Computed values

We ran r2SCAN+rVV10 on a free-standing brookite TiO2(010) slab with 8 cation layers (orientation given in the axes of a 9.2 × 5.4 × 5.1 Å cell, both faces clean) (remark: not checked against measurements; the k-mesh can miss a band edge) and found that its electron affinity (EA) based on the bulk conduction band edge, averaged over the top and bottom surfaces is 4.72 eV.
When an unsupported (001) nanosheet comprising 6 cationic layers of m-ZrO2 (P21/c) (under -1.5% biaxial strain, clean surfaces) is calculated with HSE06 on r2SCAN+rVV10 geometries (remark: not checked against measurements; the k-mesh can miss a band edge), the electron affinity (EA) based on the bulk conduction band edge, averaged over the top and bottom surfaces is 3.23 eV.
When a t-Hf0.5Zr0.5O2 (101) slab in vacuum (P42/nmc, 8 cation layers) (indexed with a = 3.6 Å, b = 3.6 Å, c = 5.2 Å, alternating Hf/Zr layers, coverage of 4 H2O per 45 Å² surface cell on each side) is calculated with r2SCAN+rVV10 (remark: not checked against measurements; sensitive to the arrangement of H; the k-mesh can miss a band edge), the electron affinity (EA) based on the bulk conduction band edge, averaged over the top and bottom surfaces is 0.98 eV.
When a t-HfO2 (101) slab in vacuum (P42/nmc, 5 cation layers) (orientation given for a 3.6 × 3.6 × 5.2 Å bulk cell, 1 × 2 nitrogen atoms replacing 1 × 3 oxygen atoms per 45 Å² cell on each face) is calculated with r2SCAN+rVV10 (remark: not checked against measurements; it may have no barrier to the lower form; only metastable; the k-mesh can miss a band edge), the electron affinity (EA) based on the bulk conduction band edge, averaged over the top and bottom surfaces is 2.00 eV.
When a freestanding (100)-oriented film of rocksalt MgO (Fm-3m, 8 cation layers thick) (2×2 slab, coverage of 2 NH3 per 35 Å² on each face) is calculated with one-shot HSE06 on r2SCAN+rVV10 orbitals and geometries (remark: not checked against measurements; sensitive to the arrangement of H; the k-mesh can miss a band edge), the electron affinity (EA) based on the bulk conduction band edge, averaged over the top and bottom surfaces is -2.26 eV.
When a free-standing θ-Al2O3(100) slab (C2/m) with 6 cation layers (planes indexed in a 11.8 × 2.9 × 5.6 Å lattice, strained by +2% along both in-plane axes, bare surfaces) is calculated with HSE06 on r2SCAN+rVV10 geometries (remark: not checked against measurements; the k-mesh can miss a band edge), the electron affinity (EA) based on the bulk conduction band edge, averaged over the top and bottom surfaces is 1.35 eV.
When a free-standing (10-10) film of 2 cation layers cut from wurtzite (P63mc) AlN (bare) is calculated with one-shot HSE06 on r2SCAN+rVV10 orbitals and geometries (remark: not checked against measurements; it may have no barrier to the lower form; only metastable; the k-mesh can miss a band edge), the electron affinity (EA) based on the bulk conduction band edge, averaged over the top and bottom surfaces is 1.18 eV.
When a free-standing (11-20) film of 4 cation layers cut from hexagonal (P-3m1) La2O3 (indexed on a 3.9 × 3.9 × 6.1 Å cell, bare) is calculated with HSE06 on r2SCAN+rVV10 geometries (remark: not checked against measurements; the k-mesh can miss a band edge), the electron affinity (EA) based on the bulk conduction band edge, averaged over the top and bottom surfaces is -0.47 eV.
We ran one-shot HSE06 on r2SCAN+rVV10 orbitals and geometries on a freestanding rutile-type GeO2 (P42/mnm) nanosheet with (001) faces and a thickness of 10 cation layers (uncovered surfaces) (remark: not checked against measurements; the k-mesh can miss a band edge) and found that its electron affinity (EA) based on the bulk conduction band edge, averaged over the top and bottom surfaces is 4.33 eV.
When the 4-cation-layer free-standing (0001) slab of hexagonal wurtzite ZnO (P63mc) (2 by 2 cell, the positive face taking up 2 F⁻ and the negative face the same number of H⁺ for every 36 Å²) is calculated with r2SCAN+rVV10 (remark: not checked against measurements; sensitive to the arrangement of H; the k-mesh can miss a band edge), the depth of the bulk conduction band minimum below the vacuum level of the positive polar face is 5.64 eV and the depth of the bulk conduction band minimum below the vacuum level of the negative polar face is 3.77 eV.
We ran one-shot HSE06 on r2SCAN+rVV10 orbitals and geometries on a free-standing (101) film of 6 cation layers cut from rutile (P42/mnm) SnO2 (with 1 NH3 taken up on each face per 27 Å² cell) (remark: not checked against measurements; sensitive to the arrangement of H; a one-shot gap may be too wide; the k-mesh can miss a band edge) and found that its E_vac − E_CBM averaged over both faces is 3.20 eV and its calculated E_gap (counting any surface states) is 2.78 eV.